Computed values

PET-OMat-S (machine-learned potential) run on Li2SrGa2 [I4/mmm] finished: formation energy from the elements = -0.3 eV per atom
PBEsol run on Sb3Fe2AlO9 [Cmmm] finished: formation energy from the elements = -1.3 eV per atom